First-principles data

With DFT-r2SCAN, we obtain for orthorhombic Mg2InAl (Pmmm) an average Bader charge of Mg of 1.46 e, an average Bader charge of In of -1.49 e and an average Bader charge of Al of -1.43 e.
Calculations on tetragonal CrFeCo2 (P4/mmm) with DFT-r2SCAN yield an ω_p of 3.95 eV, an rms electron group velocity at E_F of 3.14 ×10⁵ m/s, a product of electrical resistivity ρ and carrier mean free path λ of 11.9 ×10⁻¹⁶ Ω m², a minimum plasma frequency of 3.93 eV, a maximum Drude plasma frequency of 3.98 eV and a best-axis ρλ of 11.2 ×10⁻¹⁶ Ω m².
Calculations on hexagonal Y3Mg3RhZn2 (P-62m) with DFT-r2SCAN yield an electronic DOS at the Fermi energy of 1.14 per eV per atom.
With DFT-r2SCAN, we obtain for monoclinic NaCu3F7 (C2/c) a magnetization M of 0.00 Bohr magnetons per atom.
Calculations on trigonal SrRhPuO6 (P-31c) with r²SCAN+U yield an atomic volume of 14.7 Å^3/atom.
Calculations on trigonal BiNiPaO6 (P312) with r²SCAN+U yield a m_e* (DOS) of 2.2 m_0, a N_C (300 K) of 8.1e+19 cm^-3, a ΔE to next CB (same spin) of 0.48 eV, a hole effective mass of 7.0 m_0, a DOS effective mass m*_DOS (holes) of 14 m_0 and an effective density of states for holes at T = 300 K of 1.3e+21 cm^-3.
With DFT-r2SCAN, we obtain for Mg5Cu6Al (Immm) a lightness (L*) of 90, a CIE a* of -5, a CIE b* of -3 and a chroma in the CIE L*a*b* colour space of 6.
With DFT-r2SCAN, we obtain for orthorhombic BaNi2Cu3 (Cmcm) a main component V_zz of the EFG tensor at Ba of -14.0 ×10²¹ V/m², an EFG asymmetry parameter η at the Ba site of 0.03, a magnitude of e²qQ/h at the Ba site of 79.6 MHz, a highest ν_NQR(Ba) of 39.8 MHz, a main component V_zz of the EFG tensor at Ni of -0.51 ×10²¹ V/m² and an EFG asymmetry parameter η at the Ni site of 0.86.